Computed values

With r²SCAN, we obtain for Ag₁₂CuIn₃ (P4/mmm) a formation energy from the elements of -0.01 eV atom⁻¹.
Calculations on Ba₇Bi₃O₂ (I4/mmm) with GGA-PBEsol yield a formation energy from the elements of -1.54 eV atom⁻¹.
With r²SCAN, we obtain for Ta6FeAl2 (P-62m) a formation energy from the elements of -0.15 eV atom⁻¹.
With GGA-PBEsol, we obtain for Co₅CuTi₆ (Cmmm) a formation energy from the elements of -0.35 eV atom⁻¹.